First-principles data

cubic cesium beryllium phosphate (CsBePO$_4$) (F$\bar{4}$3m, No. 216) was studied in r2SCAN, where its magnetic moment equals 0.00 μB per atom. Within PBE, monoclinic Co$_2$YB$_6$ (C2/m, No. 12) is found to have a formation energy of -0.47 eV per atom. Within r²SCAN+U, orthorhombic CoK$_2$O$_3$ (Cmcm, No. 63) is found to have a magnetic moment of 0.00 μB per atom. orthorhombic AlRuZr (Cmcm, No. 63) was studied in r2SCAN (remark: the magnetic order is undecided), where its magnetic moment equals 0.13 μB per atom. Within r²SCAN+U, hexagonal Mn$_3$Ba$_4$O$_9$ (P$\bar{6}$m2, No. 187) is found to have a largest atomic moment of 4.20 μB, a magnetisation of 0.00 T and a lead of parallel spins over the best other order of -60 meV per magnetic atom. Within HSE06, AsMn2RbS (No. 107) is found to have a magnetic moment of 0.00 μB per atom. orthorhombic VMnSiO$_4$ (Imma, No. 74) was studied in r²SCAN+U, where its density equals 4.60 g/cm³ and its energy above competing phases equals 20 meV/atom. Within r²SCAN+U, CrVO4-type vanadium(III) phosphate is found to have a magnetic moment of 0.00 μB per atom. Within HSEsol, orthorhombic ordered Na$_{0.5}$Li$_{0.5}$GaTe$_2$ (I222, No. 23) is found to have a calculated band gap of 0.95 eV. Within r2SCAN, cubic VTiBa$_2$O$_6$ (Fm$\bar{3}$m, No. 225) is found to have a volume of 12.5 Å³ per atom. monoclinic MoAlLi$_2$O$_4$ (P2/c, No. 13) was studied in HSE06, where its formation energy equals -2.34 eV per atom. Within r2SCAN, monoclinic GaNi$_3$NaO$_5$ (P2/m, No. 10) is found to have a largest atomic moment of 1.61 μB, a magnetisation of 0.00 T and a lead of parallel spins over the best other order of -107 meV per magnetic atom.